formula, system, functional, remark, length of the reacting H–C bond in the transition-state structure [angstrom], length of the reacting Ru–O bond in the transition-state structure [angstrom], length of the reacting O–H bond in the transition-state structure [angstrom], length of the reacting Ru–C bond in the transition-state structure [angstrom]
amorphous SiO2 surface with an OH density of 4.1 nm⁻², "reaction O-H* + Ru(chd)(CO)3 → O-Ru(CO)3(chd·H)* (Ru(chd)(CO)3 = tricarbonyl(1,3-cyclohexadiene)ruthenium) at a full inhibitor layer of bis(dimethylamino)dimethylsilane (bound by SiMe2(NMe2)2 + H* → SiC4H12N* + C2H7N; 2.1 per nm²), less one molecule per cell,, lateral cell area: 1.45 nm²", r2SCAN+rVV10, an unconfirmed saddle; one patch of a glass that a learned potential made; the reference layer relaxed to a lower form; the slab has a lower form, 1.43, 2.16, 1.17, 3.49